1. O2 Si1 in Cc: DFT-LDA calculated energy band gap 5.55 eV [experimental value: O2 Si1 (phase not stated): band gap 9.0 eV (indirect)]
2. hexagonal close-packed Sr: r2SCAN meta-GGA S-wave velocity of the polycrystalline material 1.611 km/s, Debye temperature (elastic) 138.7 K [experimental value: Sr (Fm-3m): transverse speed of sound 1520 m/s, Debye temperature 147 K (0 K, calorimetric)]
3. Ge3Si5 in Pm, -0.8% uniaxial strain along [100]: GFN1-xTB (tight binding) E$_{strain}$ 0.524 meV per atom, uniaxial tensile stress (negative in compression) -0.915 GPa
4. WMoS2Te2 in P3m1, -0.8% uniaxial strain along [1-100]: rev-vdW-DF2 E$_{strain}$ 0.797 meV per atom, uniaxial tensile stress (negative in compression) -1.372 GPa
5. Al8 Cu3 Ir1 in C2: SevenNet-0 (machine-learned potential) E$_{f}$ -0.35 eV per atom
6. Ag12 Sb1 Sn3 in Pmm2, +1% uniaxial strain along [100]: GGA-PBEsol longest Sb bond length in the first coordination shell 3.004 Å, average strain perpendicular to the loading direction -0.378 %
7. Bi1 Ge1 Sb1 Te4 in I$\bar{4}$m2: GGA-PBE V/N 33.9 A^3/atom
8. Co1 Mn1 Ni6 in P4/mmm, +3% biaxial strain in the (001) plane: GGA-PBE net magnetic moment μ 1.15 μB per atom
9. Ga2 Li1 Pt1 in Fm$\bar{3}$m: r2SCAN meta-GGA incompressibility 117 GPa
10. Ga1 Li1 S1 Se1 in P3m1, +2% biaxial strain in the (0001) plane: PBE+D3(BJ) strain component in the direction normal to (0001) -1.010 %
11. β-GaS in P6$_{3}$/mmc: DFT-LDA wavenumber of the lowest-lying optical phonon at the Brillouin zone centre (negative if imaginary) 26.24 cm⁻¹
12. Mo1 Nb1 O5 in Amm2, at 4 GPa: GGA-PBE longest O bond length in the first coordination shell 2.082 Å, dilatation ΔV/V -2.127 %
13. C2 N3 Ti5 in I4/mmm, -1% biaxial strain in the (110) plane: revTPSS calculated energy band gap 0.00 eV
14. C15 NbCr2 in Fd-3m, +2% biaxial strain in the (111) plane: PET-OMat-S (machine-learned potential) E$_{strain}$ 9.029 meV per atom, half-trace of the in-plane stress tensor (compression negative) 5.202 GPa
15. SrCuO2 in Cmcm, -1.5% biaxial strain in the (001) plane, other dimensions held: GGA-PBE DOS near E$_{F}$ (about ±0.2 eV) 0.173 states/eV per atom, E$_{strain}$ 5.213 meV per atom
16. InGaSe2, sheet, +2.25% biaxial strain in its plane: DFT-LDA calculated lowest direct bandgap 1.367 eV